Calculated properties

Task: estimate the r²SCAN result for WC-type TaN.
Answer: lattice constant a 2.940 Å, lattice constant c 2.889 Å, density 14.97 g/cm³, mean distance to the nearest neighbour 2.229 Å and mean distance from Ta to its 6 nearest neighbours 2.229 Å
As measured, TaN (P-6m2) has a = 2.933, c = 2.864 Å (WC type, formed under pressure). As measured, TaN (phase not stated) has a density of 14.1 g/cm³ (X-ray density).

Q: What does GGA-PBEsol give for orthorhombic Ga2InN3 (space group Imm2, #44) (at 7.5 GPa)?
A: The lattice constant a is 3.231 Å, the lattice constant b is 9.751 Å, the lattice constant c is 4.607 Å, the density is 6.779 g/cm³, the mean distance to the nearest neighbour is 1.951 Å and the shortest distance from N to its first shell of neighbours is 1.916 Å.